Crystal, Space group, Case, Method, Remark, Result
Sr4GaCN5, P2_1/c, "(0 0 1) surface plane, a half layer of Sr termination above a half layer of Sr, N, 2 N, Sr, SrGaCN, N, N, SrGaCN, Sr, 2 N, N and 2 Sr", r2SCAN meta-GGA, -, lowest empty surface level below the bottom of the conduction band 0.78 eV; mean in-plane tensile surface stress -0.1 N/m
NaCaSiO4H, P2_1, "Al_Si, in the growth environment that most promotes this defect", r²SCAN with HSE06 band edges, further charges may be stable, energy of formation for net charge +1 with the electron chemical potential at the VBM 2.09 eV; energy of formation for net charge 0 with the electron chemical potential at the VBM 1.31 eV; energy of formation for net charge -1 with the electron chemical potential at the VBM 3.26 eV
m-HfO2, -, V_Hf–V_O center, r2SCAN meta-GGA, the host may rearrange around v_Hf–v_O(+2); a lower state of v_Hf–v_O(+2) may be missing; the host may rearrange around v_Hf(0), pairing energy for V_Hf^{×} + V_O^{••} → (V_Hf–V_O)^{••} (positive means attraction) 0.75 eV
Au3Ca5, I4/mcm, "(0 0 1) surface plane, a half layer of Au termination above 2 Ca", r2SCAN meta-GGA, -, vacuum work function 3.07 eV